First-principles data

- a-InGaZnO$_4$ obtained at a quenching rate of 270 K ps⁻¹, Zn atom (neighbours O at 1.88, 2.02, 2.04 and 2.13 Å; H at 1.70 Å; nearest metal Zn at 2.71 Å; 1.7 Å from the defect) at interstitial H (charge 0; as H on metal; nearest metals Zn at 1.7 Å, Zn at 1.7 Å, Zn at 2.6 Å, Zn at 2.7 Å and Zn at 3.0 Å): r2SCAN (remark: a learned potential made the glass; this form is never the stable one in HSE06) net s spin on the atom (in its PAW sphere) -0.005 electrons, net p spin on the atom (in its PAW sphere) -0.003 electrons, net d spin on the atom (in its PAW sphere) 0.072 electrons